Computed values

Within DFT (r2SCAN), Ti<sub>10</sub>B<sub>5</sub>CSi<sub>4</sub> (Pm, monoclinic) is found to have a DOS within ~0.4 eV of E<sub>F</sub> of 0.438 states/eV per atom and a ΔH<sub>mix</sub> relative to Ti<sub>5</sub>C<sub>3</sub>Si<sub>2</sub> (R-3m) and Ti<sub>5</sub>B<sub>3</sub>Si<sub>2</sub> (R-3m) of -4.107 meV atom⁻¹.

Within DFT (PBEsol), a neutral O vacancy (V<sub>O</sub>) (site 3 of 3) in La<sub>2</sub>MoO<sub>6</sub> (P2<sub>1</sub>/c, monoclinic) (36-atom cell, from the pure elements) (remark: doubtful: two programs disagree under PBEsol) is found to have an energy of formation of 4.3 eV.

Within r2SCAN+rVV10, Hf<sub>4</sub>Zr<sub>12</sub>AsP<sub>15</sub> (I4/mmm, tetragonal) is found to have a DOS within ~0.4 eV of E<sub>F</sub> of 0.430 states/eV per atom.

A neutral Au vacancy (V<sub>Au</sub>) (site 4 of 7) in Au<sub>14</sub>CuIn (Amm2, orthorhombic) (32-atom cell) was studied in SG4, where its DOS within ~0.4 eV of E<sub>F</sub> equals 0.302 states/eV per atom.

Within DFT (PBEsol), the (10-11) facet of LaMn<sub>6</sub>Sn<sub>4</sub>Ge<sub>2</sub> (P6/mmm, hexagonal) (4.1 Å film) is found to have a work function φ of 4.5 eV.

Within AM05, Sr<sub>2</sub>TaNbO<sub>6</sub> (P4/mmm, tetragonal) is found to have a DOS within ~0.4 eV of E<sub>F</sub> of 0.243 states/eV per atom.

Within DFT (r2SCAN), the (100) facet of Cr<sub>2</sub>As (P4/nmm, tetragonal) (7.0 Å film) is found to have a DOS within ~0.2 eV of E<sub>F</sub> of 0.390 states/eV per atom, a spin polarisation near the Fermi level of 83.41 % and a maximum local spin moment of 3.654 μ_B.

The (010) surface of Zr8N2O (C2/m) (11.5 Å film) was studied in r2SCAN+rVV10, where its surface energy γ equals 2.4 J/m².

Within EV93, the (11-20) facet of BaSrCuGe (R3m, rhombohedral) (8.6 Å film) is found to have a DOS within ~0.2 eV of E<sub>F</sub> of 0.677 states/eV per atom.

Cs2ThI6 (Fm-3m) was studied in hybrid DFT (HSE06), where its E<sub>form</sub> equals -1.7 eV/atom.

A Mn-on-Ta substitution (Mn<sub>Ta</sub>) in trirutile-type nickel tantalate (1 in 8) was studied in DFT (PBEsol), where its maximum local spin moment equals 2.469 μ_B.

A Ga-on-Cu substitution (Ga<sub>Cu</sub>) in Cu<sub>3</sub>Sn (P6<sub>3</sub>/mmc, hexagonal) (1 in 18) was studied in DFT-LDA, where its DOS within ~0.4 eV of E<sub>F</sub> equals 0.250 states/eV per atom.

The (001) facet of PdNi (C2/m, monoclinic) (8.6 Å film) was studied in DFT (PBEsol), where its DOS within ~0.2 eV of E<sub>F</sub> equals 1.504 states/eV per atom, its spin polarisation near the Fermi level equals -75.16 % and its maximum local spin moment equals 0.812 μ_B.

Within DFT-LDA, the (11-20) surface of KHS (R3m) (9.8 Å film) is found to have an ionization energy of 5.1 eV.

Within DFT (r2SCAN), the (001) surface of NaReF6 (Fm-3m) (8.4 Å film) is found to have a work function φ of 6.3 eV.

Within RS-DDH, Cd<sub>5</sub>ZnS<sub>5</sub>Se (Cm, monoclinic) is found to have a calculated width of the largest electronic gap close to E<sub>F</sub> of 2.374 eV and a calculated highest occupied to lowest unoccupied eigenvalue gap of 2.374 eV.

Mn substituting for Co in MgY2CoC (P4/mmm) (1 in 6) was studied in optPBE-vdW, where its DOS within ~0.4 eV of E<sub>F</sub> equals 0.577 states/eV per atom.

Within HISS, the (100) facet of HfTaNb (I4mm, tetragonal) (5.0 Å film) is found to have a work function φ of 3.5 eV.

Within PET-OMat-S (machine-learned potential), the (100) facet of Ba<sub>2</sub>In (Pnma, orthorhombic) (15.7 Å film) is found to have a surface energy γ of 0.3 J/m².

Within SCAN+rVV10, CrGaSe3 (P-1) is found to have a calculated width of the largest electronic gap close to E<sub>F</sub> of 1.037 eV and a calculated highest occupied to lowest unoccupied eigenvalue gap of 1.037 eV.

Within TPSS, a Ge-on-O substitution (Ge<sub>O</sub>) (next to 3 Al) in CaTi2O4-type magnesium aluminate (1 in 24) is found to have a calculated width of the largest electronic gap close to E<sub>F</sub> of 2.661 eV and a calculated highest occupied to lowest unoccupied eigenvalue gap of 0.769 eV.

Within hybrid DFT (HSE06), a neutral Ga vacancy (V<sub>Ga</sub>) (site 1 of 3) in Ba<sub>4</sub>Ga<sub>3</sub>Ge (Pmm2, orthorhombic) (32-atom cell) is found to have a DOS within ~0.4 eV of E<sub>F</sub> of 0.650 states/eV per atom.

Within DFT (r2SCAN), the (001) facet of TiVGe (Pnma, orthorhombic) (16.0 Å film) is found to have a mean nearest-neighbour (NN) spacing of 2.533 Å, a slab thickness d between the centres of the outermost atoms of 14.44 Å and a shortest nearest-neighbor distance of 2.486 Å.

A neutral Na vacancy in RbNa2Au3Bi2 (R-3m) (32-atom cell, from the pure elements) was studied in PBEsol+D3 (remark: doubtful), where its energy of formation equals 1.4 eV.